First-principles data

We ran r²SCAN on GaHf (Pbcm, no. 57) and found that its states at the Fermi level is 0.40 per eV per atom. When AlCo2Ho2 (Immm, no. 71) is calculated with r²SCAN, the states at the Fermi level is 0.71 per eV per atom. We ran r²SCAN on YMg4Ag2 (P42/mnm) and found that its states at the Fermi level is 0.54 per eV per atom. When HfNbRh6 (P-6m2, no. 187) is calculated with r²SCAN, the states at the Fermi level is 0.85 per eV per atom. When MnTa (Pm-3m, no. 221) is calculated with r²SCAN, the states at the Fermi level is 0.22 per eV per atom. When CoRh3Zn2 (P4/mmm, no. 123) is calculated with r²SCAN, the states at the Fermi level is 0.46 per eV per atom. When CoMoTi2 (P4/mmm, no. 123) is calculated with r²SCAN, the states at the Fermi level is 0.79 per eV per atom. We ran r²SCAN on La6Zn7 (R-3m, no. 166) and found that its states at the Fermi level is 0.85 per eV per atom. We ran r²SCAN on MgPd6Pt (P4/mmm) and found that its states at the Fermi level is 1.29 per eV per atom. When Ca2In8Ni (P4/mmm, no. 123) is calculated with r²SCAN, the states at the Fermi level is 0.41 per eV per atom. We ran r²SCAN on YCuZnSi2 (I-4m2) and found that its states at the Fermi level is 0.26 per eV per atom. We ran r²SCAN on AuHfNZr2 (P4/mmm, no. 123) and found that its states at the Fermi level is 0.53 per eV per atom.